Computed values

DFT-r2SCAN gives a (11-20)-oriented surface of hexagonal Ag3 Au3 In1 (space group P63/m, hexagonal) a work function φ of 4.5 eV.
DFT-r2SCAN gives a (30-31)-oriented surface of hexagonal ordered Hf0.25Zr0.75 (space group P63/mmc, hexagonal) a work function φ of 3.8 eV.
DFT-PBEsol predicts that the (221) surface of LiPdAl2 (space group Fm-3m) has a work function φ of 3.8 eV.
DFT-r2SCAN gives a (10-2)-oriented surface of monoclinic Nb1 Ta6 W3 (space group P21/m, monoclinic) a work function φ of 4.8 eV.
DFT-PBEsol gives a (001)-oriented surface of triclinic Hf11 N12 (space group P-1, triclinic) a work function φ of 2.5 eV.
DFT-r2SCAN predicts that a (111)-oriented surface of tetragonal Al1 Fe3 Si2 (space group P4/mmm, tetragonal) (NM calculation) has a work function φ of 4.7 eV.
DFT-r2SCAN gives the (01-11) surface of Ni2Ga2Ge (space group P-3m1) (no spin) a work function φ of 4.3 eV.
DFT-r2SCAN predicts that a (011)-oriented surface of monoclinic As1 Rh2 Sn1 (space group P21/c, monoclinic) has a work function φ of 4.8 eV.
DFT-r2SCAN predicts that a (110)-oriented surface of cubic In1 Pt6 Sn1 (space group Fm-3m, cubic) has a work function φ of 4.6 eV.
DFT-r2SCAN gives a (101)-oriented surface of tetragonal Ga1 Rh2 Ta1 (space group I4/mmm, tetragonal) a work function φ of 4.7 eV.
DFT-r2SCAN predicts that a (0001)-oriented surface of trigonal Pt3 Te2 (space group P-3m1, trigonal) has a work function φ of 4.7 eV.
Experiment gives the (100) surface of Cr (Im-3m) a work function of 4.46 eV (single crystal, (100) face). DFT-r2SCAN predicts that the (100) surface of Cr (space group Im-3m) has a work function φ of 3.7 eV.
r2SCAN+rVV10 predicts that a (40-1)-oriented surface of monoclinic Sb1 Se1 Te1 (space group C2/m, monoclinic) has a work function φ of 5.0 eV.
DFT-r2SCAN predicts that a (101)-oriented surface of tetragonal Ir2 Ni1 Si1 (space group I4/mcm, tetragonal) has a work function φ of 5.1 eV.
DFT-r2SCAN gives a (211)-oriented surface of A15 Ti3Pd a work function φ of 3.6 eV.
r2SCAN+rVV10 predicts that a (210)-oriented surface of B2 RuGa (space group Pm-3m, cubic) has a work function φ of 4.5 eV.